Computed values

- PtNi3Fe3 in I4mm: DFT (PBEsol) length of lattice vector a 2.886 Å, c lattice constant 19.48 Å, crystal density 11.03 g/cm3, avg. NN distance r_NN 2.430 Å, avg. distance from Ni to its 8 NNs 2.445 Å